Within HSE06 on r2SCAN geometries, an O atom (bonded to 3 Ga; 2.19 Å from the defect) at an O vacancy holding two H (charge +2; as one H on metal and a hydroxyl; the missing O was bonded to 2 In and 2 Ga; nearest metals Ga at 1.8 Å, In at 2.0 Å, Ga at 2.4 Å, In at 2.6 Å and In at 3.7 Å) in a-InGaZnO4 (cooling rate 270 K/ps) (remark: such values missed their lab check; a learned potential made the glass) is found to have a quadrupole coupling C_Q of ¹⁷O of 5.94 MHz.